Calculated properties

Co2Cu5Al [R-3m], under uniaxial strain of +1.5% in the [0001] direction / SOGGA / density of states within about 0.2 eV of the Fermi level: 0.628 states/eV per atom / spin polarisation near the Fermi level: -45.13 % / largest spin moment on one atom: 1.573 μB
La2NiFeSi4 [Amm2] / PET-OMat-S (machine-learned potential) / shear modulus (Hill average): 60.12 GPa / Young's modulus (Hill average): 148.6 GPa / Poisson's ratio (Hill average): 0.236 / longitudinal speed of sound in a polycrystal: 5.487 km/s / transverse speed of sound in a polycrystal: 3.227 km/s / elastic Debye temperature: 405.2 K
LiMgFeO3 [Imm2], +0.75% uniaxial strain along [001] / LMBJ / largest spin moment on one atom: 4.089 μB
C8H10N2 [P2_1/c] / TASK / hole mass (harmonic mean over directions): 1.755 m_e
MgSc3O [Cmmm] / SevenNet-0 (machine-learned potential) (remark: without LO-TO splitting) / highest zone-center phonon: 554 cm⁻¹
NiAu8 [I4/mmm] / BEEF-vdW (remark: doubtful: it includes the strain energy of another functional's geometry) / formation energy: 0.1 eV per atom
C10H12O8 [P-1], P = 1 GPa / DFT (LDA) (remark: doubtful) / hole mass (harmonic mean over directions): 4.729 m_e
AlGaSSe2 [P1] / PBEsol0 / computed band gap: 3.6 eV
CuAlSe2 [P6_3/mmc] / DFT-HSE06 / computed smallest direct gap: 2.203 eV / median energy of the optical transitions: 6.329 eV; vs lab value: CuAlSe2 (chalcopyrite, I-42d): band gap 2.67 eV
HfZrTi2Se8, two-dimensional crystal, +1% in-plane uniaxial strain perpendicular to the shortest lattice vector / TASK / ionization energy: 5.7 eV
Ba2AgSbO6 [I4/m], uniaxial [001] strain of +2.4%, laterally clamped / DFT-HSE06 / mean distance to the nearest neighbour: 2.150 Å / shortest distance from Ag to its first shell of neighbours: 2.008 Å / longest distance from Ag to its first shell of neighbours: 2.008 Å
K2TlPO4 [Imm2], (001)-plane biaxial strain: +0.75% / DFT-HSE06 / computed smallest direct gap: 5.069 eV / hole mass (harmonic mean over directions): 1.215 m_e / energy relative to the unstrained cell: 0.245 meV/atom / mean in-plane stress, positive in tension: 0.514 GPa